DFT results

Crystal & Symmetry & Method & Formation energy [eV/atom] \\
\hline
orthorhombic strontium nickel oxide Sr3Ni2O5 & Immm & DFT-PBE & -1.98 \\
Sr2TiRuO6 & I4/m & DFT-PBE & -2.50 \\